Calculated properties

HISS gives near-interfacial V_O with a neighboring 2 O → 2 N substitution in the a-SiO₂/a-InGaZnO₄ stack (model 2) (within non-crystalline InGaZnO₄, 1.2 Å from interface no. 1) (remark: one site in one model; the defect moves or rebonds away from this site; a nearby site is lower; a lower structure may be missing; includes a wider rearrangement of the stack; not checked against measurements) a passivation reaction energy (negative if exothermic) exchanging atoms with N2 molecules and O2 molecules (Fermi level at mid-gap of amorphous InGaZnO4) of 8.89 eV.

HSE06 gives an O vacancy with 2 neighboring O replaced by 2 N, near the a-Al₂O₃/a-InGaZnO₄ interface (within non-crystalline Al₂O₃, 5.1 Å from interface no. 1) (remark: one site in one model; a nearby site is lower; a lower state of another sort isn't counted; a lower structure may be missing; includes a wider rearrangement of the stack; not checked against measurements) a passivation reaction energy (negative if exothermic) exchanging atoms with N2 molecules and O2 molecules (Fermi level at mid-gap of amorphous InGaZnO4) of 7.90 eV.

HISS predicts that an O vacancy with 2 neighboring O replaced by 2 N, near the a-HfO₂/a-In₂O₃ interface (within non-crystalline HfO₂, 5.4 Å from interface no. 1) (remark: one site in one model; a nearby site is lower; a lower state of another sort isn't counted; a lower structure may be missing; the defect moves or rebonds away from this site; includes a wider rearrangement of the stack; an unsure charge correction; not checked against measurements) has a passivation reaction energy (negative if exothermic) exchanging atoms with N2 molecules and O2 molecules (Fermi level at mid-gap of amorphous In2O3) of 4.51 eV.

HSE06 predicts that an O vacancy with 2 N in place of 2 O beside it near the interface of amorphous Al2O3 on amorphous In3GaZn2O8 (0.4 Å into the amorphous In3GaZn2O8 from interface 1) (remark: one site in one model; a lower structure may be missing; an unsure charge correction; not checked against measurements) has a passivation reaction energy (negative if exothermic) exchanging atoms with N2 molecules and O2 molecules (Fermi level at mid-gap of amorphous In3GaZn2O8) of 7.13 eV.